TM run on TiFe₂Co₂Au [Imm2] (remark: doubtful) finished: DOS within ~0.4 eV of EF = 0.811 states/eV per atom, spin polarization around the Fermi energy = -45.06 %, largest atomic spin magnetic moment = 2.394 μB
LDA run on Ag₂PdSn [P4/mmm] finished: DOS within ~0.4 eV of EF = 0.380 states/eV per atom
PBEsol run on Fe₈Co₂GaSn [I4/mmm] finished: DOS within ~0.4 eV of EF = 1.011 states/eV per atom, spin polarization around the Fermi energy = -7.48 %, largest atomic spin magnetic moment = 2.590 μB
HSE06 run on Hg₄Cu₄As₃P [I4mm] finished: DOS within ~0.4 eV of EF = 0.263 states/eV per atom
r2SCAN run on VMoP₂ [Pmc2₁], superlattice with 2/2 periodicity finished: DOS within ~0.4 eV of EF = 0.496 states/eV per atom
HSE12s run on Hf2Ge [I4/mcm] finished: DOS within ~0.4 eV of EF = 0.347 states/eV per atom
r2SCAN run on La₂ScRhZn₂ [I4/mmm] finished: DOS within ~0.4 eV of EF = 0.812 states/eV per atom, highest phonon frequency at q = 0 for the cell used in the calculation = 181.8 cm⁻¹
LDA run on SnSi₆C₂Ge₅ [R3m] finished: DOS within ~0.4 eV of EF = 0.079 states/eV per atom